Simulation summary

When wurtzite Si0.5Ge0.5 (-2.4% biaxial strain in the (0001) plane, other dimensions held) is calculated with PBEsol, the mean distance to the nearest neighbour is 2.351 Å, the shortest distance from Ge to its first shell of neighbours is 2.351 Å and the longest distance from Ge to its first shell of neighbours is 2.386 Å.
When ErKH2 (P-3m1) (on the lattice of KLaH2) is calculated with PBEsol, the mean distance to the nearest neighbour is 2.530 Å and the mean distance from the Er site to its 6 nearest neighbours is 2.293 Å.
When LiInO (P4/mmm) (+4.5% biaxial strain in the (110) plane, other dimensions held) is calculated with PBEsol, the mean distance to the nearest neighbour is 2.183 Å, the shortest distance from In to its first shell of neighbours is 2.331 Å and the longest distance from In to its first shell of neighbours is 2.331 Å.
When ordered Sc0.5In0.5N (C2/m) (+3% biaxial strain in the (001) plane, other dimensions held) is calculated with PBEsol, the mean distance to the nearest neighbour is 2.292 Å, the shortest distance from In to its first shell of neighbours is 2.296 Å and the longest distance from In to its first shell of neighbours is 2.394 Å.
When Hf2ZrNbO8 (P-4m2) (+1.5% uniaxial strain along [110], other dimensions held) is calculated with r2SCAN, the mean distance to the nearest neighbour is 2.059 Å, the shortest distance from Zr to its first shell of neighbours is 2.072 Å and the longest distance from Zr to its first shell of neighbours is 2.072 Å.
When Mn3S4 (Fd-3m) (+3.6% biaxial strain in the (111) plane, other dimensions held) is calculated with PBE, the mean distance to the nearest neighbour is 2.402 Å, the shortest distance from S to its first shell of neighbours is 2.364 Å and the longest distance from S to its first shell of neighbours is 2.475 Å.
When Al2V3Ti3C4 (P3m1) (on the lattice of Ti3Nb3Al2C4) is calculated with r2SCAN, the mean distance to the nearest neighbour is 2.235 Å and the mean distance from the V site to its first shell of neighbours is 2.113 Å.
When an ultrathin sheet of ordered SnTe0.5S0.5Se (+0.75% biaxial strain in its plane) is calculated with PBE, the mean distance to the nearest neighbour is 2.730 Å, the height between the outermost atoms is 3.483 Å, the shortest distance from Se to its first shell of neighbours is 2.738 Å and the longest distance from Se to its first shell of neighbours is 2.779 Å.